Calculated properties

With RPBE//r2SCAN+rVV10, we obtain for the reaction Al* + F* + SiI4(g) → AlI* + SiFI3(g) at a top Al atom (originally bonded to 6 F) on six-coordinate site of α-AlF$_3$(01$\bar{1}$2) (in-plane supercell area: 1.92 nm2) (remark: not checked against measurements) a ligand uptake energy (negative = exothermic) of 0.17 eV.
Calculations on gas-phase ligand exchange between CrO$_2$Cl$_2$ and SiH$_2$I$_2$ to form CrO$_2$ClI and SiH$_2$ClI with CCSD(T)//ωB97X-D3(BJ) (remark: not checked against measurements; its basis overbinds saddles with such heavy atoms, so the barrier is probably too low) yield a ΔH‡ (298 K, singlet path, vs. separated reactants) of 88.2 kJ mol⁻¹.
With ωB97M(2) with measured sublimation enthalpies and rev-vdW-DF2's formation energy of the solid, we obtain for the reaction TiCpCl3(g) + 7/2 SiH2I2(g) → TiSi2(s) + 3/2 SiCl2(g) + 5/2 C2H2(g) + 7/2 H2(g) + 7 I(g) (remark: the same calculation in ωB97M-V missed its lab check) a heat of reaction at 298 K (ΔH) of 19.46 eV.
With HSE06 ΔSCF on r2SCAN geometries, we obtain for an In atom (neighbours O at 2.04, 2.07, 2.09, 2.09 and 2.32 Å; nearest metal Zn at 3.06 Å) in amorphous 2:3:1 indium-gallium-zinc oxide (defect-free, melt-quenched sample 4) (remark: not checked against measurements; a learned potential made the glass) an In 3d BE shift vs. mean In BE of the defect-free film of -0.26 eV.